First-principles data

crystal	system	method	remark	result
amorphous multicomponent oxide with In, Ga and Zn cations in a mole ratio of 3:1:2	In atom (bonded to 5 O; 2.66 Å from the defect) at interstitial H (charge -1; as a hydroxyl; nearest metals Ga at 2.4 Å, In at 2.6 Å, In at 2.7 Å, Zn at 3.3 Å and In at 3.6 Å)	r²SCAN	such values missed their lab check, which had only other elements; a learned potential made the glass; it may ionize in a larger cell; metals trap two of the electrons, and in HSE06 such forms are almost never as stable as charge +1	¹¹⁵In quadrupolar coupling constant C_Q 98 MHz; EFG tensor asymmetry 0.62
amorphous InGaZnO4	In atom (bonded to 5 O at 2.06 to 2.34 Å), defect-free, quenched sample 5	r²SCAN with semicore states	such values missed their lab check, which had only other elements; a learned potential made the glass	¹¹⁵In quadrupolar coupling constant C_Q 226 MHz
amorphous multicomponent oxide with In, Ga and Zn cations in a mole ratio of 5:1:6	In atom (bonded to 4 O; 2.70 Å from the defect) at interstitial H (charge -1; as a hydroxyl; nearest metals Zn at 2.3 Å, Zn at 2.4 Å, In at 2.7 Å, In at 2.7 Å and In at 3.1 Å)	LAK on r²SCAN geometries	such values missed their lab check, which had only other elements; a learned potential made the glass; metals trap two of the electrons, and in HSE06 such forms are almost never as stable as charge +1; includes a lasting rearrangement of the glass; the sign means little, as η is near 1	¹¹⁵In quadrupolar coupling constant C_Q 280 MHz
amorphous InGaO_x (In/Ga = 1/1)	In atom (bonded to 7 O at 2.05 to 2.42 Å), defect-free, quenched sample 1	HSE06 on r²SCAN geometries	such values missed their lab check, which had only other elements; a learned potential made the glass	¹¹⁵In quadrupolar coupling constant C_Q -335 MHz
amorphous In-Ga-Zn oxide (In:Ga:Zn = 3:1:1)	In atom (bonded to 6 O at 2.02 to 2.47 Å), defect-free, quenched sample 1	r²SCAN with semicore states	such values missed their lab check, which had only other elements; a learned potential made the glass	¹¹⁵In quadrupolar coupling constant C_Q -425 MHz
amorphous multicomponent oxide with In, Ga and Zn cations in a mole ratio of 1:1:4	In atom (neighbours O at 2.16, 2.18, 2.21, 2.26, 2.35 and 2.39 Å; nearest metal Ga at 3.12 Å; 2.72 Å from the defect) at interstitial H (charge +1; as a hydroxyl; nearest metals Zn at 2.5 Å, Zn at 2.5 Å, In at 2.6 Å, Zn at 2.7 Å and In at 2.7 Å)	HSE06 on r²SCAN geometries	such values missed their lab check, which had only other elements; a learned potential made the glass; includes a lasting rearrangement of the glass	¹¹⁵In quadrupolar coupling constant C_Q 247 MHz; EFG tensor asymmetry 0.06
amorphous multicomponent oxide with In, Ga and Zn cations in a mole ratio of 2:1:1	In atom (bonded to 6 O at 2.13 to 2.65 Å), defect-free, quenched sample 6	HSE06 on r²SCAN geometries	such values missed their lab check, which had only other elements; a learned potential made the glass	¹¹⁵In quadrupolar coupling constant C_Q -133 MHz
amorphous In2O3	In atom (bonded to 6 O; 2.76 Å from the defect) at an O vacancy holding two H (charge +2; as one H on metal and a hydroxyl; the missing O was bonded to 4 In; nearest metals In at 1.9 Å, In at 2.2 Å, In at 2.3 Å, In at 2.5 Å and In at 3.7 Å)	LAK on r²SCAN geometries	such values missed their lab check, which had only other elements; a learned potential made the glass; the sign means little, as η is near 1	¹¹⁵In quadrupolar coupling constant C_Q -202 MHz
amorphous multicomponent oxide with In, Ga and Zn cations in a mole ratio of 4:2:3	In atom (bonded to 5 O and 1 H; to 6 O without the defect; 2.09 Å from the defect) at an O vacancy holding two H (charge +2; as one H on metal and a hydroxyl; the missing O was bonded to 3 In and 1 Zn; nearest metals In at 2.0 Å, Zn at 2.1 Å, In at 2.3 Å, In at 2.7 Å and Ga at 3.1 Å)	LAK on r²SCAN geometries	such values missed their lab check, which had only other elements; a learned potential made the glass; the sign means little, as η is near 1	¹¹⁵In quadrupolar coupling constant C_Q -105 MHz
amorphous InGaO_x (In/Ga = 1/2)	In atom (bonded to 4 O and 1 H; to 5 O without the defect; 1.98 Å from the defect) at interstitial H (charge -1; as H on metal; nearest metals In at 1.8 Å, In at 2.0 Å, Ga at 2.8 Å, In at 3.0 Å and In at 3.6 Å)	r²SCAN	such values missed their lab check, which had only other elements; a learned potential made the glass; usually not the lowest form at this charge; includes a lasting rearrangement of the glass	¹¹⁵In quadrupolar coupling constant C_Q -178 MHz; EFG tensor asymmetry 0.69
amorphous InZnO_x (In/Zn = 1/3)	In atom (bonded to 6 O; to 5 O without the defect; 2.62 Å from the defect) at interstitial H (charge -1; as a hydroxyl; nearest metals Zn at 2.2 Å, Zn at 2.3 Å, In at 2.5 Å, In at 2.6 Å and In at 2.6 Å)	r²SCAN	such values missed their lab check, which had only other elements; a learned potential made the glass; it may ionize in a larger cell; metals trap two of the electrons, and in HSE06 such forms are almost never as stable as charge +1; includes a lasting rearrangement of the glass	¹¹⁵In quadrupolar coupling constant C_Q 149 MHz; EFG tensor asymmetry 0.56
amorphous In-Ga-Zn oxide (In:Ga:Zn = 1:1:2)	In atom (bonded to 5 O; to 6 O without the defect; 3.96 Å from the defect) at interstitial H (charge +1; as a hydroxyl; nearest metals Zn at 2.3 Å, In at 2.6 Å, In at 2.8 Å, Ga at 2.8 Å and Zn at 3.3 Å)	r²SCAN	such values missed their lab check, which had only other elements; a learned potential made the glass	¹¹⁵In quadrupolar coupling constant C_Q -292 MHz; EFG tensor asymmetry 0.28
amorphous multicomponent oxide with In, Ga and Zn cations in a mole ratio of 1:2:1	In atom (with a share of the trapped electrons; neighbours O at 2.10, 2.17, 2.38 and 2.42 Å; nearest metal In at 2.81 Å; 3.99 Å from the defect) at interstitial H (charge -1; as a hydroxyl; nearest metals Zn at 2.3 Å, Zn at 2.4 Å, Ga at 2.5 Å, In at 2.7 Å and In at 3.0 Å)	r²SCAN	such values missed their lab check, which had only other elements; a learned potential made the glass; metals trap two of the electrons, and in HSE06 such forms are almost never as stable as charge +1	¹¹⁵In quadrupolar coupling constant C_Q 314 MHz; EFG tensor asymmetry 0.51
amorphous multicomponent oxide with In, Ga and Zn cations in a mole ratio of 5:1:3	In atom (bonded to 5 O; 3.16 Å from the defect) at interstitial H (charge -1; as a hydroxyl; nearest metals Zn at 2.6 Å, In at 2.6 Å, Zn at 3.0 Å, In at 3.0 Å and In at 3.2 Å)	HSE06 on r²SCAN geometries	such values missed their lab check, which had only other elements; a learned potential made the glass; it may ionize in a larger cell; metals trap two of the electrons, and in HSE06 such forms are almost never as stable as charge +1; includes a lasting rearrangement of the glass	¹¹⁵In quadrupolar coupling constant C_Q -186 MHz
amorphous multicomponent oxide with In, Ga and Zn cations in a mole ratio of 2:2:1	In atom (bonded to 6 O at 2.03 to 2.42 Å), defect-free, quenched sample 8	HSE06 on r²SCAN geometries	such values missed their lab check, which had only other elements; a learned potential made the glass	¹¹⁵In quadrupolar coupling constant C_Q -335 MHz
amorphous multicomponent oxide with In, Ga and Zn cations in a mole ratio of 4:1:1	In atom (bonded to 5 O; 3.08 Å from the defect) at an O vacancy (charge +2; the missing O was bonded to 3 In and 1 Ga; nearest metals In at 2.2 Å, In at 2.3 Å, In at 2.4 Å, Ga at 2.4 Å and In at 3.1 Å)	r²SCAN	such values missed their lab check, which had only other elements; a learned potential made the glass; the sign means little, as η is near 1	¹¹⁵In quadrupolar coupling constant C_Q 115 MHz; EFG tensor asymmetry 1
amorphous multicomponent oxide with In, Ga and Zn cations in a mole ratio of 1:3:2	In atom (bonded to 5 O; 3.46 Å from the defect) at interstitial H (charge -1; as H on metal; nearest metals Zn at 1.6 Å, Ga at 2.2 Å, Zn at 2.7 Å, Ga at 2.9 Å and In at 3.0 Å)	HSE06 on r²SCAN geometries	such values missed their lab check, which had only other elements; a learned potential made the glass; usually not the lowest form at this charge	¹¹⁵In quadrupolar coupling constant C_Q -307 MHz
amorphous InZnO_x (In/Zn = 1/1)	In atom (bonded to 6 O; 2.72 Å from the defect) at an O vacancy (charge +2; the missing O was bonded to 4 In; nearest metals In at 2.1 Å, In at 2.3 Å, In at 2.6 Å, In at 2.7 Å and Zn at 3.0 Å)	r²SCAN	such values missed their lab check, which had only other elements; a learned potential made the glass; includes a lasting rearrangement of the glass	¹¹⁵In quadrupolar coupling constant C_Q 199 MHz; EFG tensor asymmetry 0.89
amorphous In-Ga-Zn oxide (In:Ga:Zn = 1:3:6)	In atom (bonded to 5 O; 3.85 Å from the defect) at an O vacancy (charge +2; the missing O was bonded to 1 Ga and 3 Zn; nearest metals Zn at 2.2 Å, Ga at 2.5 Å, Zn at 2.6 Å, Zn at 2.7 Å and Zn at 3.4 Å)	r²SCAN	such values missed their lab check, which had only other elements; a learned potential made the glass; the sign means little, as η is near 1	¹¹⁵In quadrupolar coupling constant C_Q 197 MHz; EFG tensor asymmetry 0.94
amorphous In-Ga oxide (In:Ga = 2:1)	In atom (bonded to 5 O; to 6 O without the defect; 2.43 Å from the defect) at an O vacancy (charge +2; the missing O was bonded to 1 In and 2 Ga; nearest metals Ga at 2.3 Å, Ga at 2.4 Å, In at 2.4 Å, Ga at 3.1 Å and Ga at 3.1 Å)	HSE06 on r²SCAN geometries	such values missed their lab check, which had only other elements; a learned potential made the glass; the structure isn't a minimum in HSE06; includes a lasting rearrangement of the glass	¹¹⁵In quadrupolar coupling constant C_Q 232 MHz
amorphous InZnO_x (In/Zn = 1/2)	In atom (bonded to 6 O; 2.81 Å from the defect) at an O vacancy holding two H (charge +2; as one H on metal and a hydroxyl; the missing O was bonded to 2 In and 2 Zn; nearest metals Zn at 2.0 Å, In at 2.1 Å, In at 2.6 Å, Zn at 3.0 Å and Zn at 3.0 Å)	HSE06 on r²SCAN geometries	such values missed their lab check, which had only other elements; a learned potential made the glass	¹¹⁵In quadrupolar coupling constant C_Q -300 MHz
amorphous multicomponent oxide with In, Ga and Zn cations in a mole ratio of 2:1:2	In atom (with a share of the trapped electrons; neighbours O at 2.15, 2.18 and 2.46 Å; nearest metal In at 2.81 Å; 2.0 Å from the defect) at an O vacancy (charge 0; the missing O was bonded to 2 In and 2 Zn; nearest metals In at 2.0 Å, In at 2.2 Å, Zn at 2.6 Å, Zn at 3.1 Å and In at 3.7 Å)	HSE06 on r²SCAN geometries	such values missed their lab check, which had only other elements; a learned potential made the glass; it may ionize in a larger cell	¹¹⁵In quadrupolar coupling constant C_Q -394 MHz; EFG tensor asymmetry 0.59
amorphous In-Ga-Zn oxide (In:Ga:Zn = 10:1:1)	In atom (bonded to 4 O; 3.83 Å from the defect) at interstitial H (charge +1; as a hydroxyl; nearest metals Zn at 2.2 Å, In at 2.6 Å, In at 2.7 Å, In at 2.8 Å and In at 2.9 Å)	r²SCAN	such values missed their lab check, which had only other elements; a learned potential made the glass	¹¹⁵In quadrupolar coupling constant C_Q -144 MHz; EFG tensor asymmetry 0.52
amorphous InGaO_x (In/Ga = 3/1)	In atom (with a share of the trapped electrons; neighbours O at 2.10, 2.17, 2.20 and 2.47 Å; nearest metal In at 2.86 Å; 2.66 Å from the defect) at interstitial H (charge -1; as a hydroxyl; nearest metals Ga at 2.4 Å, Ga at 2.5 Å, In at 2.7 Å, Ga at 2.8 Å and In at 3.0 Å)	r²SCAN	such values missed their lab check, which had only other elements; a learned potential made the glass; it may ionize in a larger cell; metals trap two of the electrons, and in HSE06 such forms are almost never as stable as charge +1; includes a lasting rearrangement of the glass	¹¹⁵In quadrupolar coupling constant C_Q -233 MHz; EFG tensor asymmetry 0.41